When Sc5InN6 (P4/mmm) (under biaxial strain of -1% in the (001) plane) is calculated with r2SCAN meta-GGA, the ε_⊥ (normal to the (001) plane) is 0.656 %.
When a sheet of Sn2SeTe (-1.2% biaxial strain in its plane) is calculated with HSE12, the EA is 3.37 eV.
We ran r2SCAN meta-GGA on Pb2YFe3O8 (P4/mmm) (lattice fixed to that of Ba2YFe3O8) and found that its average nearest-neighbour interatomic distance is 2.090 Å and its mean distance d_avg of the 12 nearest atoms from the Pb site is 2.929 Å.
We ran DFT (PBEsol) on AuCu (Pm-3m) (on the lattice of PdCu) and found that its density of states N(E) averaged over approximately E_F ± 0.2 eV is 0.280 states/eV per atom, its avg. Fermi velocity v_F is 11.44 10⁵ m/s, its elastic constant C11 is 265.3 GPa, its elastic constant C12 is 266.2 GPa and its elastic constant C44 is 127.5 GPa.